compound & space group & system & functional & remark & ω$_{max}$(Γ) [cm-1] \\
\hline
MgSn4Se5 & R-3m & - & DFT-r2SCAN & without LO-TO splitting & 232 \\
ordered Ba$_{0.5}$Sr$_{0.5}$F & R$\bar{3}$m, No. 166 & +1.5% biaxial strain in the (0001) plane & PET-MAD-S 1.6 (machine-learned potential) & without LO-TO splitting & 278 \\
LaCuGa$_{2}$Al$_{4}$ & P4/mmm, No. 123 & - & DFT-PBEsol & without LO-TO splitting & 362 \\
BaSrAg2P2 & P-3m1 & -2.4% biaxial strain in the (0001) plane & N12 & without LO-TO splitting & 276 \\
RbF$_{2}$ & I4/mmm, No. 139 & +3% uniaxial strain along [100] & DFT-r2SCAN & without LO-TO splitting & 420 \\
SeS (selenium monosulfide) & P1, No. 1 & +3% biaxial strain in the (010) plane, other dimensions held & HSE06+D3 & without LO-TO splitting & 463 \\
epsilon-Au$_{3}$In & - & - & DFT-r2SCAN & without LO-TO splitting & 153 \\
K3VO4 & I-42m & +2% biaxial strain in the (001) plane & DFT-r2SCAN & without LO-TO splitting & 827 \\
Y$_{3}$PdAg$_{2}$ & P4/mmm, No. 123 & - & DFT-r2SCAN & without LO-TO splitting & 161 \\
In3Al4P4As3 & R3m & at 1 GPa & DFT-HSE06 & without LO-TO splitting & 464 \\
Ti$_{4}$PtZn & Cmmm, No. 65 & - & DFT-r2SCAN & without LO-TO splitting & 314 \\
PtAgCu$_{2}$ & I4/mmm, No. 139 & - & PET-MAD-S 1.6 (machine-learned potential) & without LO-TO splitting & 214 \\
Ba$_{3}$Ca$_{2}$Bi$_{2}$O$_{2}$ & P$\bar{4}$m2, No. 115 & - & HSE12s & without LO-TO splitting & 379 \\
VSn2I6 & C2/m & - & rVV10 & without LO-TO splitting & 181 \\
ordered Mg$_{0.5}$Hg$_{0.5}$Se$_{0.25}$Te$_{0.75}$ & P$\bar{4}$m2, No. 115 & - & PET-OMat-S (machine-learned potential) & without LO-TO splitting & 272 \\
ZrTiRuN$_{3}$ & P312, No. 149 & - & PET-OMat-S (machine-learned potential) & without LO-TO splitting & 597 \\